Simulation summary

[MACE-MPA-0 (machine-learned potential)] tetragonal Al4GeSnTe2 (space group I-4), +2.4% uniaxial strain along [110]: energy relative to the unstrained cell = 2.796 meV/atom, uniaxial stress, positive in tension = 1.276 GPa